DFT results

1. Ca-substituted polar orthorhombic HfO2 with Ca on 3.12% of cation sites and 1.56% of the O sites vacant to compensate it, (001) layer biaxially strained by +1%, one Hf31CaO63 quasirandom cell, no configurational averaging: r²SCAN+rVV10 mean BEC of Ca 2.54 e, mean BEC of Hf 5.17 e, mean BEC of O -2.58 e
2. Ca-doped tetragonal (P42/nmc) ZrO2 with Ca on 3.12% of cation sites and compensating vacancies on 1.56% of O sites, epitaxially strained to the (111) plane of the polar phase at -3% biaxial strain, in its own lowest-energy orientation, single Zr31CaO63 SQS: r²SCAN+rVV10 (remark: the tetragonal cell is distorted, and is tetragonal only on average) mean BEC of Ca 2.56 e, mean BEC of Zr 5.26 e, mean BEC of O -2.63 e